DFT results

## amorphous In-Ga-Zn oxide (In:Ga:Zn = 2:1:1), O atom (bonded to 2 In and 1 Ga; 3.16 Å from the defect) at an O vacancy (charge 0; the missing O was bonded to 1 In, 1 Ga and 2 Zn; nearest metals In at 1.5 Å, Ga at 1.8 Å, Zn at 1.8 Å, Zn at 2.8 Å and Ga at 3.7 Å)
HSE06 on r2SCAN geometries results
remark: such values missed their lab check; a learned potential made the glass
quadrupole coupling C_Q of ¹⁷O: 4.78 MHz

## a-In–Ga–Zn–O with cation ratio In:Ga:Zn = 3:1:2, O atom (bonded to 2 In and 2 Zn at 1.93 to 2.14 Å), defect-free, quenched sample 5
r2SCAN with semicore states results
remark: such values missed their lab check; a learned potential made the glass
quadrupole coupling C_Q of ¹⁷O: 2.16 MHz

## a-In–Ga–Zn–O with cation ratio In:Ga:Zn = 5:1:6, O atom (bonded to 1 In and 3 Zn at 1.88 to 2.26 Å), defect-free, quenched sample 1
r2SCAN with semicore states results
remark: such values missed their lab check; a learned potential made the glass
quadrupole coupling C_Q of ¹⁷O: -2.28 MHz

## a-InGaO (In:Ga = 1:1), O atom (bonded to 1 In and 2 Ga at 1.86 to 2.07 Å), defect-free, quenched sample 1
r2SCAN with semicore states results
remark: such values missed their lab check; a learned potential made the glass
quadrupole coupling C_Q of ¹⁷O: 5.69 MHz